Simulation summary

We ran WC on ordered Cs1.5K0.5TeCl4I2 [#115] (remark: doubtful: the cell and its end members may not have kept one structure) and found that its ΔE_mix vs. I4/mmm Cs2TeCl4I2 and I4/mmm K2TeCl4I2 is 1.509 meV/atom.
We ran SevenNet-l3i5 (machine-learned potential) on ordered Cs0.5K1.5TeCl4I2 [#115] (remark: doubtful: the cell and its end members may not have kept one structure) and found that its ΔE_mix vs. I4/mmm Cs2TeCl4I2 and I4/mmm K2TeCl4I2 is 2.452 meV/atom.